Simulation summary

trigonal In<sub>4</sub>Ga<sub>2</sub>P<sub>3</sub>As<sub>3</sub> [P3m1, No. 156]
functional: BLYP+D3(BJ)
E<sub>form</sub>: -0.25 eV/atom

tetragonal HfZrGe<sub>2</sub>O<sub>8</sub> [I-4m2, No. 119]
functional: DFT (PBE)
E<sub>form</sub>: -2.57 eV/atom

monoclinic InGaO<sub>3</sub> [Cm, No. 8]
functional: DFT (PBEsol)
E<sub>form</sub>: -1.73 eV/atom

monoclinic YInGa<sub>4</sub>Al<sub>2</sub>N<sub>8</sub> [Cm, No. 8]
functional: DFT (PBEsol)
E<sub>form</sub>: -0.82 eV/atom

trigonal ordered In<sub>0.5</sub>Ga<sub>0.5</sub>Se [P3m1, No. 156], 2D sheet, 1 monolayer
functional: PBE+D3(BJ)
E<sub>form</sub>: -0.43 eV/atom

orthorhombic ordered Zr<sub>0.75</sub>Ti<sub>0.25</sub>Se<sub>2</sub> [Pmm2, No. 25], 2D sheet, 1 monolayer
functional: vdW-DF-C09
remark: doubtful: it includes the strain energy of another functional's geometry
E<sub>form</sub>: -1.15 eV/atom

trigonal ordered Si<sub>1.5</sub>Sn<sub>0.5</sub>C [P3m1, No. 156]
functional: SevenNet-0 (machine-learned potential)
E<sub>form</sub>: 0.55 eV/atom

ferric chloride (FeCl<sub>3</sub>), 2D sheet
functional: DFT (PBEsol)
remark: not the ground state; doubtful: it includes the strain energy of another functional's geometry
E<sub>form</sub>: -0.75 eV/atom